Computed values

At the r2SCAN meta-GGA level, Ti₂RuAl (space group Fm3̄m, #225) shows a D_calc of 6.14 g cm⁻³, an E_coh of 5.29 eV atom⁻¹ and a DOS at the Fermi level of 0.933 per eV per atom.
At the GGA-PBE level, TbMg₉ (space group R3̄m, #166) shows a B0 of 37 GPa.
At the r2SCANh level, CsInSe₂ (space group C2/c, #15) shows a magnetic moment of 0.0 Bohr magnetons per atom.
At the GGA-PBE level, Hg₂SiTe₄ (space group I4₁/a, #88) shows a formation energy from the elements of -0.1 eV atom⁻¹.
According to GGA-PBE, DyRu₃B₂ (space group P6/mmm, #191) has a B0 of 225 GPa.
According to r2SCAN+U, CrVMoO₆ (space group Cmmm, #65) has an average volume per atom of 10 Å3/atom.
At the r2SCAN+rVV10 level, PdVO₃(SO₄) (space group P2₁, #4) shows an average volume per atom of 14 Å3/atom.
According to r2SCAN meta-GGA, Sr3BiMn3N3 (space group Fmmm) has a magnetic moment of 0.0 Bohr magnetons per atom.
According to r2SCAN meta-GGA, Sr3CoO5 (space group I4/mcm) has a formation energy from the elements of -2.4 eV atom⁻¹.
At the r2SCAN+rVV10 level, CuPt₂AuS₃ (space group Imma, #74) shows a calculated min. direct gap of 1.35 eV.
In experiments on LiCdP (half-Heusler, F-43m), the band gap is 1.3 eV. According to r2SCAN meta-GGA, LiCdP (space group P3̄m1, #164) has a calculated min. direct gap of 0.56 eV.
At the r2SCAN+rVV10 level, RbFeBeAs₂ (space group Cmme, #67) shows a calculated min. direct gap of 0.96 eV.
According to r2SCAN meta-GGA, YZrPt₄ (space group Amm2, #38) has an average volume per atom of 18 Å3/atom.
At the r2SCAN meta-GGA level, K₃AgS₂ (space group Ibam, #72) shows an average volume per atom of 32 Å3/atom.
At the HSE06+D3 level, BiB₃O₃S₃ (space group R3, #146) shows a magnetic moment of 0.0 Bohr magnetons per atom.
According to the spins' linear response (PBE+U, then linear spin waves), GdFe₄Ga₂Al₆ (space group Immm, #71) (transition: Curie) has a spin-wave bandwidth (linear response) of 602 meV.